[r2SCAN+rVV10] alpha-cristobalite SiO2 (101) surface carrying 4.9 × 10¹⁴ single silanols/cm², band of the bend of OH bonded to Hf and Si (mixed with the Si-O stretch of OH bonded to Si; one mode per cell) at the reacting site after the step O-Hf(OMe)3* → O-HfH(OMe)2* + H2C=O (earlier: Hf(OMe)4 monomer binds at O-H and loses OMe as MeOH), 1.6 nm² supercell (remark: not checked against measurements; the product may have lower forms): infrared intensity I_⊥ (per cell, field perpendicular to the surface plane) = 40 km/mol